Calculations on CrB-type YGe (Cmcm) (+1.6% biaxial strain in the (001) plane) with PBEsol yield a V/N of 23 A^3/atom. Calculations on HfPt<sub>3</sub>S<sub>6</sub>Se<sub>2</sub> (P3m1) with HSE06+D3(BJ) yield a formation energy of -0.8 eV atom⁻¹.